1. InTe (indium telluride), freestanding sheet, 2L, θ = 0°, Te-over-hollow registry: PBE+D3(BJ) (remark: doubtful) E<sub>vac</sub> − E<sub>CBM</sub> 4.00 eV
2. Bi<sub>2</sub>Te<sub>3</sub> (bismuth telluride), freestanding sheet, 2L, θ = 0°, Te aligned over a deeper Te atom: r²SCAN+D3(BJ) E<sub>vac</sub> − E<sub>CBM</sub> 4.31 eV
3. SSb<sub>2</sub>SeTe, freestanding sheet, bilayer, parallel stacking, Te over Sb: PBEsol+D3(BJ) (remark: doubtful) E<sub>vac</sub> − E<sub>CBM</sub> 5.44 eV
4. SnBiSbTe4, sheet, two layers, parallel, Te over a deeper Te: DFT-PBEsol (remark: doubtful) E<sub>vac</sub> − E<sub>CBM</sub> 4.42 eV
5. PtSSe, freestanding sheet, bilayer, 180° twist, Se on top of Pt: DFT (LDA) (remark: doubtful) E<sub>vac</sub> − E<sub>CBM</sub> 5.62 eV
6. WS<sub>2</sub> (tungsten sulfide), freestanding sheet, bilayer, 0° twist, S atop S: optB88-vdW E<sub>vac</sub> − E<sub>CBM</sub> 4.13 eV
7. Al<sub>2</sub>SSe, freestanding sheet: DFT-HSE06 E<sub>vac</sub> − E<sub>CBM</sub> 3.77 eV
8. SnS<sub>2</sub> (tin sulfide), freestanding sheet, bilayer, 180° twist, S on top of Sn: DFT (LDA) E<sub>vac</sub> − E<sub>CBM</sub> 5.65 eV
9. PtS<sub>2</sub> (platinum sulfide), freestanding sheet, bilayer, 0° twist, S atop S: HSE06@PBE E<sub>vac</sub> − E<sub>CBM</sub> 4.47 eV
10. BiSbSeTe<sub>2</sub>, freestanding sheet, bilayer, 180° twist, Te on top of Sb: PBEsol+D3 (remark: doubtful) E<sub>vac</sub> − E<sub>CBM</sub> 4.57 eV
11. GeSe, freestanding sheet, bilayer, parallel stacking, Ge over Se: DFT (LDA) (remark: doubtful) E<sub>vac</sub> − E<sub>CBM</sub> 4.44 eV
12. InGaSSe, sheet, two layers, turned 180°, Se over Ga: PBE+D3(BJ) E<sub>vac</sub> − E<sub>CBM</sub> 4.67 eV
13. Al<sub>2</sub>SeTe, freestanding sheet: DFT (LDA) (remark: doubtful) E<sub>vac</sub> − E<sub>CBM</sub> 3.63 eV
14. MoTe<sub>2</sub> (molybdenum telluride), freestanding sheet, two monolayers stacked with a 180° twist, tellurium over hollow sites: DFT-PBE E<sub>vac</sub> − E<sub>CBM</sub> 3.73 eV
15. GaInSTe, freestanding sheet, bilayer, parallel stacking, S over Ga: PBE+D3(BJ) (remark: doubtful) E<sub>vac</sub> − E<sub>CBM</sub> 3.71 eV
16. PtO<sub>2</sub> (platinum oxide), freestanding sheet: MS2 E<sub>vac</sub> − E<sub>CBM</sub> 5.25 eV
17. Bi<sub>2</sub>S<sub>3</sub> (bismuth sulfide), freestanding sheet: r²SCAN+D4 E<sub>vac</sub> − E<sub>CBM</sub> 5.22 eV
18. SnSiCS, sheet, two layers, turned 180°, Sn over S: DFT (LDA) (remark: doubtful) E<sub>vac</sub> − E<sub>CBM</sub> 3.58 eV
19. MoS<sub>2</sub> (molybdenum sulfide), freestanding sheet, bilayer, 0° twist, S atop S: rev-vdW-DF2 E<sub>vac</sub> − E<sub>CBM</sub> 4.39 eV
20. WTe2, sheet, two layers, parallel, Te over Te: SCAN E<sub>vac</sub> − E<sub>CBM</sub> 3.58 eV
21. GaSe (gallium selenide), freestanding sheet, two monolayers stacked with a 180° twist, selenium above selenium: DFT (LDA) E<sub>vac</sub> − E<sub>CBM</sub> 4.04 eV
22. InGaS<sub>2</sub> (indium gallium sulfide), freestanding sheet: HSE06+D3(BJ) (remark: doubtful) E<sub>vac</sub> − E<sub>CBM</sub> 3.87 eV
23. BrPZn<sub>2</sub>, freestanding sheet: DFT-HSE06 (remark: doubtful) E<sub>vac</sub> − E<sub>CBM</sub> 3.48 eV
24. SSeZr, freestanding sheet, two monolayers stacked with a 180° twist, sulfur above sulfur: PBE+D3(BJ) E<sub>vac</sub> − E<sub>CBM</sub> 5.22 eV